Relaxed structures from a DFT study of Sr on B's site in Al7BN8 (Cm)

They can include metastable forms and reference structures, such as a clean host or a free molecule. Learned potentials proposed many of the starting structures, and made any amorphous part.

A periodic cell (Al42B5N48Sr, charge +2, net moment 3 μB), relaxed in HSE06:
96
Lattice="9.7657 0 0.0055 4.8829 -9.1373 0.0027 -0.0177 0 -10.5579" pbc="T T T"
Al 0.015 -0.009 -10.554
Al 5.016 -6.071 -10.547
N 12.921 -6.096 -10.541
Al 9.909 -3.062 -10.545
N 8.043 -3.039 -10.547
N 3.12 -0.008 -10.485
Al 5.01 -0.007 -10.55
Al 7.365 -7.545 -9.817
N 10.408 -7.583 -9.707
Al 12.26 -7.595 -9.726
Al 2.508 -1.619 -9.743
N 5.538 -1.55 -9.706
Al 7.377 -1.545 -9.715
N 5.501 -7.634 -9.612
Al 2.506 -4.625 -9.638
N 10.388 -4.596 -9.616
N 5.496 -4.542 -9.618
Al 7.377 -4.495 -9.644
N 10.383 -1.507 -9.616
N 8.16 -7.136 -8.135
N 3.228 -1.92 -8.085
Al 4.762 -7.511 -7.914
Al 10.04 -7.522 -7.916
Al 4.936 -4.583 -7.854
Al 9.846 -4.54 -7.85
Al 5.04 -1.643 -7.936
Al 9.673 -1.636 -7.912
N 12.648 -7.505 -7.818
N 3.036 -4.831 -7.776
N 7.936 -4.322 -7.793
N 7.791 -1.655 -7.812
Sr 7.457 -9.101 -7.038
N 5.549 -6.129 -7.006
B 12.209 -6.081 -6.984
N 10.613 -6.04 -6.972
Al 7.369 -5.881 -6.979
Al 2.511 -3.195 -7.014
N 5.739 -3.096 -6.983
B 7.324 -3.047 -6.99
N 10.434 -3.018 -6.993
N 0.174 -0.001 -7.008
N 5.359 -0.005 -6.996
Al 7.307 -0.021 -6.98
N 12.766 -6.11 -5.401
N 7.884 -3.047 -5.401
Al 4.889 -6.103 -5.276
N 8.001 -6.123 -5.267
Al 5.007 -3.065 -5.251
N 3.122 -3.039 -5.266
Al 9.776 -3.045 -5.275
Al 9.892 -6.083 -5.241
Al 5.037 -0.008 -5.151
N 7.87 -0.008 -5.222
Al 9.721 -0.006 -5.13
N 3.167 -0.007 -4.742
Al 2.505 -4.561 -4.377
N 5.512 -4.614 -4.367
Al 7.39 -4.586 -4.363
N 10.388 -4.537 -4.362
N 5.493 -7.61 -4.347
N 10.405 -7.591 -4.314
Al 12.26 -7.606 -4.32
N 5.524 -1.559 -4.317
Al 7.378 -1.545 -4.321
N 10.375 -1.536 -4.345
Al 7.36 -7.485 -4.179
Al 2.478 -1.673 -4.199
Al 4.973 -4.566 -2.587
Al 9.86 -4.575 -2.584
N 3.058 -4.457 -2.551
N 12.823 -7.753 -2.502
Al 4.963 -7.626 -2.542
Al 9.869 -7.587 -2.537
N 7.941 -4.695 -2.54
Al 4.986 -1.56 -2.542
Al 9.847 -1.52 -2.541
N 7.942 -1.392 -2.504
N 7.95 -7.44 -2.412
N 3.068 -1.702 -2.43
N 5.731 -6.088 -1.736
N 10.461 -6.069 -1.712
Al 12.294 -6.083 -1.706
B 7.368 -6.047 -1.713
B 2.485 -3.102 -1.713
N 5.575 -3.075 -1.711
Al 7.408 -3.058 -1.704
N 10.612 -3.055 -1.739
N 0.697 -0.003 -1.71
Al 2.532 -0.015 -1.683
N 5.725 -0.002 -1.745
B 7.368 -0.003 -1.73
N 7.886 -6.007 -0.179
N 2.991 -3.127 -0.205
N 7.907 -0.001 -0.148
Al 9.788 -6.062 -0.014
Al 4.891 -3.063 -0.009

A periodic cell (Al42B5N48Sr, charge +1, net moment 2 μB), relaxed in HSE06:
96
Lattice="9.7657 0 0.0055 4.8829 -9.1373 0.0027 -0.0177 0 -10.5579" pbc="T T T"
Al 5.011 -6.068 -10.541
N 12.916 -6.099 -10.539
Al 9.906 -3.06 -10.542
N 8.039 -3.035 -10.543
Al 0.016 -0.009 -10.55
N 3.112 -0.007 -10.488
Al 7.363 -7.534 -9.831
N 10.404 -7.583 -9.71
Al 12.253 -7.596 -9.72
Al 2.512 -1.631 -9.749
N 5.537 -1.546 -9.707
Al 7.373 -1.542 -9.709
N 5.5 -7.633 -9.602
Al 2.503 -4.625 -9.635
N 10.382 -4.594 -9.611
N 5.491 -4.538 -9.613
Al 7.372 -4.491 -9.641
N 10.384 -1.506 -9.605
N 8.169 -7.096 -8.156
N 3.242 -1.959 -8.104
Al 4.746 -7.506 -7.903
Al 10.047 -7.522 -7.912
Al 5.041 -1.642 -7.931
Al 9.662 -1.635 -7.899
N 12.639 -7.506 -7.816
N 3.03 -4.834 -7.773
Al 4.929 -4.579 -7.847
Al 9.844 -4.539 -7.842
N 7.934 -4.317 -7.793
N 7.786 -1.655 -7.811
Sr 7.436 -9.086 -7.134
N 5.05 -9.135 -6.997
N 5.546 -6.128 -7.001
B 12.205 -6.08 -6.98
N 10.61 -6.037 -6.968
Al 7.367 -5.875 -6.967
Al 2.514 -3.193 -7.003
N 5.738 -3.098 -6.979
B 7.321 -3.047 -6.985
N 10.433 -3.016 -6.989
N 5.358 -0.004 -6.998
Al 7.289 -0.022 -6.964
N 12.764 -6.11 -5.401
N 7.885 -3.046 -5.401
Al 4.887 -6.103 -5.264
N 7.998 -6.115 -5.261
N 3.12 -3.043 -5.259
Al 9.777 -3.043 -5.264
Al 9.886 -6.089 -5.235
Al 5.003 -3.057 -5.245
N 7.905 -0.007 -5.227
Al -0.001 -0.006 -5.123
Al 4.914 -0.009 -5.137
N 3.099 -0.006 -4.869
Al 2.504 -4.554 -4.374
N 5.51 -4.608 -4.362
Al 7.388 -4.592 -4.36
N 10.386 -4.541 -4.359
N 5.485 -7.596 -4.331
N 10.407 -7.599 -4.323
Al 12.256 -7.617 -4.328
N 5.529 -1.55 -4.325
Al 7.377 -1.535 -4.33
N 10.369 -1.55 -4.329
Al 7.38 -7.555 -4.223
Al 2.503 -1.601 -4.237
Al 9.852 -7.588 -2.555
Al 4.969 -4.565 -2.585
Al 9.857 -4.574 -2.583
N 3.057 -4.466 -2.551
Al 4.968 -1.56 -2.558
N 12.818 -7.758 -2.498
Al 4.965 -7.622 -2.543
N 7.938 -4.685 -2.537
Al 9.85 -1.523 -2.541
N 7.938 -1.385 -2.501
N 7.932 -7.421 -2.42
N 3.05 -1.726 -2.433
N 5.723 -6.084 -1.726
B 7.37 -6.056 -1.721
N 10.454 -6.074 -1.715
Al 12.288 -6.087 -1.708
B 2.492 -3.089 -1.72
N 5.571 -3.07 -1.711
N 10.604 -3.059 -1.731
Al 7.404 -3.049 -1.705
N 0.695 -0.002 -1.703
Al 2.534 -0.017 -1.706
N 5.715 -0.002 -1.747
B 7.361 -0.003 -1.734
N 7.885 -5.997 -0.179
N 2.99 -3.134 -0.203
N 12.791 -9.136 -0.139
Al 9.787 -6.061 -0.016
Al 4.886 -3.058 -0.008
Al 5.023 -0.007 0.004

A periodic cell (Al42B5N48Sr, charge -1), relaxed in HSE06:
96
Lattice="9.7657 0 0.0055 4.8829 -9.1373 0.0027 -0.0177 0 -10.5579" pbc="T T T"
Al 5.012 -6.078 -10.54
N 12.911 -6.088 -10.539
N 8.028 -3.051 -10.542
Al 9.896 -3.062 -10.537
Al 0.027 -0.001 -10.545
N 3.112 -0.001 -10.5
Al 5.005 -0.001 -10.55
N 10.428 -7.594 -9.716
Al 12.266 -7.589 -9.692
Al 7.391 -7.521 -9.745
Al 2.508 -1.618 -9.748
Al 7.383 -1.55 -9.695
N 5.545 -1.546 -9.719
N 5.495 -7.625 -9.621
Al 2.494 -4.62 -9.629
N 10.373 -4.6 -9.616
N 5.491 -4.539 -9.619
Al 7.378 -4.519 -9.626
N 10.379 -1.514 -9.619
N 8.155 -7.144 -8.136
N 3.273 -1.994 -8.138
Al 4.795 -7.567 -7.872
Al 9.947 -7.515 -7.926
Al 5.065 -1.626 -7.929
Al 9.678 -1.572 -7.87
N 12.668 -7.468 -7.819
N 3.025 -4.829 -7.779
Al 4.929 -4.584 -7.847
Al 9.812 -4.555 -7.844
N 7.91 -4.311 -7.775
N 7.785 -1.67 -7.823
Sr 2.583 0.001 -7.06
N 5.543 -6.113 -7.006
B 12.202 -6.099 -7.01
N 10.612 -6.045 -6.976
Al 7.39 -5.945 -7.02
Al 2.508 -3.194 -7.024
N 5.73 -3.095 -6.979
B 7.32 -3.04 -7.012
N 10.426 -3.025 -7.004
N 0.221 -0.001 -7.018
N 5.409 -0.002 -6.992
Al 7.376 -0.001 -6.965
N 12.769 -6.104 -5.39
N 7.887 -3.035 -5.393
Al 4.894 -6.107 -5.281
N 7.993 -6.108 -5.264
Al 9.881 -6.086 -5.251
Al 4.999 -3.054 -5.254
N 3.112 -3.032 -5.268
Al 9.777 -3.031 -5.278
N 7.869 -0.001 -5.179
Al 9.732 -0.001 -5.21
Al 4.963 -0.001 -5.137
N 3.162 -0.001 -4.78
Al 2.501 -4.552 -4.385
N 5.501 -4.605 -4.366
Al 7.384 -4.587 -4.382
N 10.384 -4.534 -4.363
N 5.481 -7.606 -4.344
N 10.411 -7.574 -4.311
Al 12.256 -7.609 -4.319
N 5.529 -1.565 -4.314
Al 7.373 -1.53 -4.321
N 10.365 -1.532 -4.342
Al 7.38 -7.549 -4.227
Al 2.497 -1.59 -4.23
Al 4.963 -7.624 -2.558
Al 9.838 -7.582 -2.555
N 7.93 -4.671 -2.553
Al 4.963 -4.565 -2.59
Al 9.846 -4.575 -2.587
N 3.048 -4.468 -2.555
Al 4.956 -1.558 -2.558
Al 9.847 -1.515 -2.555
N 12.817 -7.749 -2.486
N 7.936 -1.39 -2.488
N 7.922 -7.408 -2.424
N 3.039 -1.731 -2.426
N 5.709 -6.081 -1.738
B 7.364 -6.054 -1.714
N 10.442 -6.069 -1.705
Al 12.279 -6.087 -1.699
B 2.481 -3.086 -1.717
N 5.559 -3.069 -1.708
Al 7.396 -3.052 -1.702
N 10.592 -3.058 -1.735
N 0.692 0 -1.711
Al 2.531 -0.001 -1.704
N 5.711 -0.001 -1.75
B 7.362 -0.001 -1.719
N 7.863 -6.006 -0.206
N 2.98 -3.134 -0.208
N 7.914 -0.001 -0.137
Al 9.761 -6.082 0.005
Al 4.879 -3.058 0.002

A periodic cell (Al42B5N48Sr, net moment 1 μB), relaxed in HSE06 with forces of up to 0.15 eV/Å left:
96
Lattice="9.7657 0 0.0055 4.8829 -9.1373 0.0027 -0.0177 0 -10.5579" pbc="T T T"
Al 0.03 -0.002 -10.552
Al 5.023 -6.073 -10.544
N 12.922 -6.097 -10.538
Al 9.905 -3.066 -10.541
N 8.039 -3.043 -10.541
N 3.117 -0.001 -10.499
Al 5.009 -0.001 -10.549
Al 7.403 -7.52 -9.752
Al 2.522 -1.62 -9.754
N 10.427 -7.593 -9.708
Al 12.263 -7.597 -9.706
N 5.545 -1.546 -9.712
Al 7.379 -1.543 -9.71
N 5.505 -7.63 -9.618
Al 2.501 -4.628 -9.633
N 10.379 -4.6 -9.612
N 5.497 -4.539 -9.616
Al 7.384 -4.513 -9.629
N 10.389 -1.51 -9.614
N 8.137 -7.156 -8.123
N 3.258 -1.988 -8.127
Al 4.78 -7.496 -7.912
Al 9.923 -7.512 -7.929
Al 5.044 -1.629 -7.933
Al 9.659 -1.64 -7.91
N 12.674 -7.501 -7.811
N 3.036 -4.839 -7.778
Al 4.941 -4.577 -7.846
Al 9.824 -4.563 -7.843
N 7.92 -4.302 -7.773
N 7.788 -1.638 -7.816
Sr 2.534 -0.005 -7.088
N 5.549 -6.112 -6.997
N 10.621 -6.055 -6.976
B 12.206 -6.091 -6.99
Al 7.398 -5.936 -7.014
Al 2.515 -3.204 -7.016
N 5.738 -3.085 -6.98
B 7.323 -3.048 -6.994
N 10.432 -3.024 -6.996
N 0.149 0.001 -7.007
N 5.367 -0.001 -6.993
Al 7.279 -0.002 -6.972
N 12.774 -6.106 -5.393
N 7.891 -3.033 -5.395
Al 4.897 -6.095 -5.271
N 8 -6.104 -5.264
N 3.118 -3.036 -5.266
Al 5.004 -3.05 -5.25
Al 9.78 -3.044 -5.269
Al 9.886 -6.09 -5.247
N 7.894 -0.001 -5.224
Al 4.93 -0.001 -5.136
Al 9.745 0 -5.121
N 3.128 0 -4.817
Al 2.51 -4.553 -4.377
N 5.511 -4.598 -4.365
Al 7.393 -4.586 -4.374
N 10.394 -4.541 -4.363
N 5.491 -7.595 -4.341
N 10.416 -7.588 -4.318
Al 12.26 -7.608 -4.324
N 5.533 -1.551 -4.321
Al 7.377 -1.531 -4.327
N 10.374 -1.543 -4.338
Al 7.392 -7.542 -4.223
Al 2.509 -1.597 -4.227
Al 9.851 -7.584 -2.554
Al 4.972 -4.563 -2.588
Al 9.855 -4.576 -2.586
N 3.059 -4.467 -2.552
Al 4.968 -1.556 -2.557
N 12.826 -7.753 -2.497
Al 4.971 -7.619 -2.549
N 7.941 -4.673 -2.549
Al 9.854 -1.521 -2.546
N 7.943 -1.386 -2.499
N 7.935 -7.412 -2.423
N 3.051 -1.728 -2.427
N 5.719 -6.08 -1.736
B 7.377 -6.053 -1.712
N 10.453 -6.071 -1.708
Al 12.288 -6.087 -1.702
B 2.494 -3.086 -1.715
N 5.571 -3.067 -1.711
Al 7.406 -3.052 -1.705
N 10.602 -3.058 -1.733
N 0.697 -0.001 -1.713
Al 2.538 -0.001 -1.703
N 5.718 -0.001 -1.748
B 7.366 0 -1.728
N 7.874 -6.004 -0.203
N 2.991 -3.136 -0.205
N 7.92 -0.001 -0.145
Al 9.774 -6.08 0
Al 4.891 -3.059 -0.004

A periodic cell (Al42B5N48Sr, charge +3), relaxed in HSE06 with forces of up to 0.16 eV/Å left:
96
Lattice="9.7657 0 0.0055 4.8829 -9.1373 0.0027 -0.0177 0 -10.5579" pbc="T T T"
Al 9.837 -9.116 -10.534
Al 14.577 -9.083 -10.51
Al 4.981 -6.058 -10.508
Al 9.748 -6.065 -10.539
N 12.885 -6.081 -10.475
Al 9.766 -3.096 -10.469
Al 4.829 -3.043 -10.535
N 7.938 -3.014 -10.531
Al 7.39 -7.407 -9.819
N 10.384 -7.575 -9.693
Al 7.282 -1.52 -9.705
N 10.359 -1.512 -9.702
N 5.514 -7.612 -9.619
Al 12.221 -7.565 -9.627
Al 2.456 -4.62 -9.551
N 10.345 -4.589 -9.585
N 5.463 -4.519 -9.597
Al 7.337 -4.484 -9.602
N 5.378 -1.531 -9.599
Sr 2.343 -0.377 -8.224
N 8.087 -7.279 -8.115
Al 4.845 -7.514 -7.865
Al 9.906 -7.506 -7.903
Al 9.581 -1.613 -7.9
N 12.743 -7.351 -7.807
Al 4.944 -4.575 -7.817
Al 9.812 -4.543 -7.815
N 7.906 -4.331 -7.756
N 7.703 -1.667 -7.833
N 3.045 -4.681 -7.741
Al 5.433 -1.509 -7.749
N 0.204 -0.019 -7.079
N 10.571 -8.999 -7.023
Al 12.455 -9.034 -6.966
N 5.54 -6.086 -6.965
B 12.198 -6.094 -6.987
Al 7.38 -6.016 -7.039
N 10.617 -6.019 -6.971
B 7.323 -3.092 -6.959
N 10.458 -2.977 -6.998
N 5.718 -3.124 -6.901
Al 2.489 -3.254 -6.724
N 3.587 -1.552 -6.733
N 3.449 -0.824 -5.713
N 7.898 -3.02 -5.405
N 12.739 -6.155 -5.343
Al 4.858 -6.11 -5.268
N 8.017 -6.058 -5.296
Al 9.886 -6.098 -5.258
Al 9.775 -3.038 -5.263
Al 0.037 -0.028 -5.258
Al 5.177 -0.012 -5.295
Al 4.998 -3.119 -5.155
N 7.936 -0.009 -5.157
N 3.115 -3.254 -5.007
Al 7.397 -4.522 -4.389
Al 12.245 -7.658 -4.3
N 5.52 -7.649 -4.335
N 10.35 -7.631 -4.324
N 5.528 -4.664 -4.3
N 10.337 -4.554 -4.322
N 5.539 -1.55 -4.326
Al 7.398 -1.524 -4.313
N 10.402 -1.544 -4.336
Al 7.266 -7.209 -4.175
Al 12.195 -4.712 -4.245
Al 2.485 -1.718 -4.213
Al 9.777 -4.594 -2.566
Al 4.962 -1.45 -2.566
Al 9.841 -1.504 -2.57
N 3.113 -1.242 -2.57
N 12.821 -7.776 -2.468
Al 4.944 -7.638 -2.53
Al 9.876 -7.573 -2.55
N 7.966 -7.232 -2.504
Al 4.964 -4.559 -2.537
N 7.889 -4.599 -2.537
N 7.95 -1.386 -2.472
N 3.009 -4.571 -2.44
Al 7.437 -8.817 -1.836
N 10.63 -9.106 -1.709
B 12.231 -9.125 -1.685
N 5.705 -6.079 -1.713
N 10.438 -6.06 -1.695
B 7.355 -5.924 -1.713
N 10.657 -3.08 -1.657
N 5.487 -3.005 -1.704
Al 7.33 -3 -1.698
N 0.723 -0.03 -1.653
Al 12.26 -6.205 -1.612
B 2.358 -3.605 -1.537
Al 2.103 -1.554 -0.423
N 7.876 -5.921 -0.224
N 2.959 -3.195 -0.223
N 7.958 -9.068 -0.066
N 12.736 -9.115 -0.096

A periodic cell (Al42B5N48Sr, charge +3), relaxed in DD-RSH-CAM:
96
Lattice="9.7657 0 0.0055 4.8829 -9.1373 0.0027 -0.0177 0 -10.5579" pbc="T T T"
Al 9.837 -9.117 -10.535
Al 14.576 -9.082 -10.513
Al 4.979 -6.058 -10.508
Al 9.748 -6.064 -10.539
N 12.883 -6.083 -10.476
Al 9.764 -3.096 -10.468
Al 4.833 -3.043 -10.538
N 7.938 -3.015 -10.532
Al 7.389 -7.402 -9.823
N 10.383 -7.577 -9.695
Al 7.282 -1.522 -9.707
N 10.357 -1.511 -9.702
N 5.514 -7.613 -9.62
Al 12.218 -7.565 -9.629
Al 2.456 -4.625 -9.555
N 10.346 -4.587 -9.587
N 5.461 -4.52 -9.599
Al 7.335 -4.482 -9.603
N 5.38 -1.531 -9.601
Sr 2.322 -0.364 -8.208
N 8.088 -7.278 -8.117
Al 4.839 -7.512 -7.867
Al 9.908 -7.504 -7.907
Al 9.58 -1.614 -7.895
N 12.741 -7.35 -7.807
Al 4.949 -4.578 -7.818
Al 9.814 -4.542 -7.817
N 7.908 -4.332 -7.755
N 7.706 -1.666 -7.836
Al 5.449 -1.509 -7.75
N 3.048 -4.679 -7.746
N 0.186 -0.018 -7.077
N 10.569 -8.999 -7.024
Al 12.453 -9.034 -6.964
N 5.539 -6.09 -6.965
B 12.193 -6.095 -6.988
Al 7.378 -6.015 -7.039
N 10.614 -6.019 -6.97
B 7.32 -3.098 -6.959
N 10.458 -2.979 -6.996
N 5.718 -3.125 -6.901
Al 2.488 -3.26 -6.723
N 3.589 -1.555 -6.735
N 3.465 -0.845 -5.72
N 7.904 -3.021 -5.402
N 12.74 -6.154 -5.337
Al 4.856 -6.109 -5.268
N 8.015 -6.057 -5.296
Al 9.884 -6.098 -5.254
Al 9.78 -3.037 -5.26
Al 0.029 -0.024 -5.254
Al 5.184 -0.017 -5.296
Al 5.002 -3.12 -5.154
N 7.933 -0.009 -5.157
N 3.118 -3.256 -5.011
Al 7.397 -4.521 -4.391
Al 12.243 -7.66 -4.301
N 5.517 -7.647 -4.334
N 10.349 -7.632 -4.327
N 5.528 -4.664 -4.299
N 10.338 -4.555 -4.321
N 5.545 -1.554 -4.327
Al 7.399 -1.523 -4.316
N 10.407 -1.539 -4.338
Al 7.254 -7.186 -4.162
Al 12.194 -4.707 -4.245
Al 2.49 -1.722 -4.217
Al 9.875 -7.572 -2.553
Al 9.781 -4.598 -2.567
Al 4.968 -1.451 -2.57
Al 9.848 -1.502 -2.571
N 3.125 -1.226 -2.587
N 12.819 -7.774 -2.468
Al 4.941 -7.638 -2.53
N 7.963 -7.235 -2.499
Al 4.965 -4.557 -2.537
N 7.892 -4.599 -2.538
N 7.956 -1.39 -2.475
N 3.007 -4.57 -2.438
Al 7.436 -8.822 -1.832
N 10.628 -9.105 -1.709
B 12.228 -9.123 -1.686
N 5.7 -6.078 -1.712
N 10.437 -6.063 -1.694
B 7.356 -5.923 -1.711
N 10.657 -3.082 -1.652
N 5.489 -3.005 -1.704
Al 7.331 -3.001 -1.697
N 0.724 -0.029 -1.654
Al 12.257 -6.204 -1.612
B 2.357 -3.603 -1.536
Al 2.104 -1.556 -0.403
N 7.876 -5.918 -0.224
N 2.961 -3.194 -0.226
N 7.955 -9.072 -0.06
N 12.736 -9.116 -0.095

A periodic cell (Al42B5N48Sr, charge +2, net moment 3 μB), relaxed in DD-RSH-CAM:
96
Lattice="9.7657 0 0.0055 4.8829 -9.1373 0.0027 -0.0177 0 -10.5579" pbc="T T T"
Al 0.014 -0.012 -10.554
Al 5.013 -6.072 -10.546
N 12.919 -6.099 -10.543
Al 9.906 -3.061 -10.546
N 8.04 -3.038 -10.546
N 3.118 -0.007 -10.482
Al 5.009 -0.007 -10.549
Al 7.361 -7.545 -9.823
N 10.406 -7.583 -9.708
Al 12.255 -7.596 -9.727
Al 2.509 -1.621 -9.741
N 5.535 -1.55 -9.706
Al 7.373 -1.546 -9.714
N 5.499 -7.635 -9.612
Al 2.502 -4.63 -9.643
N 10.384 -4.594 -9.617
N 5.493 -4.543 -9.619
Al 7.372 -4.492 -9.648
N 10.383 -1.51 -9.616
N 8.161 -7.135 -8.136
N 3.224 -1.912 -8.079
Al 4.758 -7.504 -7.916
Al 10.051 -7.521 -7.918
Al 4.937 -4.586 -7.855
Al 9.847 -4.538 -7.85
Al 5.037 -1.645 -7.939
Al 9.672 -1.64 -7.913
N 12.651 -7.509 -7.819
N 3.035 -4.825 -7.779
N 7.935 -4.326 -7.797
N 7.796 -1.652 -7.814
Sr 7.46 -9.095 -7.03
N 5.55 -6.13 -7.004
B 12.209 -6.077 -6.988
N 10.612 -6.039 -6.973
Al 7.366 -5.876 -6.974
Al 2.511 -3.193 -7.013
N 5.736 -3.095 -6.985
B 7.322 -3.048 -6.995
N 10.434 -3.018 -6.993
N 0.184 0.001 -7.005
N 5.356 -0.005 -6.996
Al 7.301 -0.023 -6.98
N 12.767 -6.11 -5.4
N 7.885 -3.046 -5.401
Al 4.888 -6.103 -5.275
N 8.001 -6.122 -5.266
Al 5.008 -3.066 -5.25
N 3.121 -3.039 -5.265
Al 9.775 -3.045 -5.276
Al 9.894 -6.082 -5.241
Al 5.047 -0.008 -5.15
N 7.872 -0.008 -5.225
Al 9.718 -0.006 -5.122
N 3.172 -0.006 -4.739
Al 2.506 -4.562 -4.377
N 5.513 -4.614 -4.367
Al 7.39 -4.585 -4.362
N 10.389 -4.537 -4.363
N 5.495 -7.611 -4.347
N 10.406 -7.591 -4.315
Al 12.259 -7.608 -4.322
N 5.525 -1.559 -4.318
Al 7.377 -1.544 -4.324
N 10.378 -1.536 -4.345
Al 7.359 -7.478 -4.176
Al 2.478 -1.68 -4.194
Al 4.976 -4.567 -2.587
Al 9.862 -4.575 -2.585
N 3.061 -4.459 -2.552
N 12.824 -7.751 -2.504
Al 4.963 -7.627 -2.542
Al 9.871 -7.586 -2.538
N 7.943 -4.694 -2.54
Al 4.988 -1.562 -2.542
Al 9.848 -1.519 -2.541
N 7.944 -1.395 -2.508
N 7.95 -7.444 -2.415
N 3.069 -1.7 -2.432
N 5.73 -6.09 -1.734
B 7.371 -6.05 -1.709
N 10.461 -6.069 -1.715
Al 12.293 -6.082 -1.706
B 2.489 -3.099 -1.707
N 5.577 -3.076 -1.713
Al 7.408 -3.058 -1.704
N 10.612 -3.054 -1.738
N 0.696 -0.003 -1.708
Al 2.529 -0.017 -1.677
N 5.723 -0.002 -1.744
B 7.367 -0.004 -1.729
N 7.888 -6.008 -0.174
N 2.994 -3.127 -0.199
N 7.908 -0.002 -0.145
Al 9.791 -6.062 -0.018
Al 4.893 -3.063 -0.012

A periodic cell (Al42B5N48Sr, charge +1, net moment 2 μB), relaxed in DD-RSH-CAM:
96
Lattice="9.7657 0 0.0055 4.8829 -9.1373 0.0027 -0.0177 0 -10.5579" pbc="T T T"
Al 0.013 -0.011 -10.552
Al 5.005 -0.006 -10.554
Al 5.006 -6.069 -10.543
N 12.912 -6.1 -10.54
Al 9.901 -3.061 -10.543
N 8.034 -3.035 -10.543
N 3.111 -0.006 -10.488
Al 7.36 -7.536 -9.831
N 10.404 -7.583 -9.709
Al 12.251 -7.596 -9.721
Al 2.511 -1.628 -9.746
N 5.534 -1.546 -9.706
Al 7.37 -1.542 -9.707
N 5.497 -7.633 -9.606
Al 2.499 -4.627 -9.639
N 10.379 -4.594 -9.614
N 5.489 -4.54 -9.616
Al 7.369 -4.491 -9.645
N 10.382 -1.508 -9.608
N 8.168 -7.104 -8.153
N 3.236 -1.946 -8.098
Al 4.748 -7.502 -7.906
Al 10.049 -7.523 -7.913
Al 5.037 -1.641 -7.931
Al 9.663 -1.638 -7.903
N 12.644 -7.508 -7.817
N 3.03 -4.828 -7.776
Al 4.931 -4.581 -7.849
Al 9.845 -4.537 -7.843
N 7.932 -4.324 -7.796
N 7.792 -1.652 -7.812
Sr 7.438 -9.085 -7.113
N 5.057 -9.134 -6.999
N 5.547 -6.127 -7.002
B 12.205 -6.077 -6.984
N 10.609 -6.037 -6.971
Al 7.367 -5.875 -6.965
Al 2.514 -3.19 -7.003
N 5.737 -3.097 -6.982
B 7.32 -3.048 -6.99
N 10.433 -3.017 -6.989
N 5.359 -0.004 -6.996
Al 7.286 -0.023 -6.963
N 12.767 -6.108 -5.399
N 7.887 -3.047 -5.399
Al 4.889 -6.103 -5.264
N 7.999 -6.115 -5.261
N 3.121 -3.042 -5.26
Al 9.778 -3.042 -5.264
Al 9.888 -6.089 -5.236
Al 5.005 -3.058 -5.245
N 7.904 -0.007 -5.228
Al 4.92 -0.009 -5.13
Al 9.757 -0.006 -5.114
N 3.11 -0.005 -4.857
Al 2.505 -4.553 -4.374
N 5.511 -4.608 -4.363
Al 7.389 -4.593 -4.359
N 10.388 -4.541 -4.36
N 5.487 -7.598 -4.334
N 10.409 -7.596 -4.323
Al 12.255 -7.617 -4.33
N 5.53 -1.553 -4.324
Al 7.375 -1.534 -4.332
N 10.371 -1.547 -4.33
Al 7.383 -7.556 -4.22
Al 2.505 -1.6 -4.236
Al 9.853 -7.586 -2.556
Al 4.971 -4.565 -2.586
Al 9.858 -4.574 -2.584
N 3.058 -4.468 -2.55
Al 4.969 -1.562 -2.558
N 12.82 -7.754 -2.501
Al 4.966 -7.623 -2.544
N 7.94 -4.683 -2.538
Al 9.851 -1.522 -2.543
N 7.939 -1.39 -2.505
N 7.933 -7.423 -2.421
N 3.05 -1.724 -2.433
N 5.722 -6.084 -1.725
B 7.372 -6.059 -1.716
N 10.455 -6.073 -1.716
Al 12.287 -6.087 -1.708
B 2.491 -3.085 -1.716
N 5.571 -3.07 -1.711
Al 7.403 -3.05 -1.705
N 10.603 -3.058 -1.73
N 0.694 -0.002 -1.704
Al 2.531 -0.017 -1.703
N 5.713 -0.002 -1.747
B 7.361 -0.004 -1.734
N 7.885 -6.001 -0.175
N 2.991 -3.132 -0.199
N 7.907 0 -0.14
Al 9.787 -6.063 -0.019
Al 4.887 -3.059 -0.01
